Simulation summary

According to r2SCAN+rVV10, Zn_6/GaN(10-10) (clean surface) (lowest-energy 3D or upright configuration) has a smallest Zn-Zn separation within the cluster of 2.43 angstrom, a closest contact with a surface N atom of 1.95 angstrom, a sum of the Bader charges of the cluster atoms of 1.29 e, a Hirshfeld net spin population N↑ − N↓ of the cluster of 0.0 Bohr magnetons and a metal–support adhesion energy of the whole cluster, with the free cluster held in its adsorbed shape (positive if bound) of 7.16 eV.